Na2PbGeCl6 in R3 | GGA-PBEsol | volume: 26.8 Å³ per atom
TaNb2W3 in #38 | MS-PBEl | formation energy: -0.08 eV per atom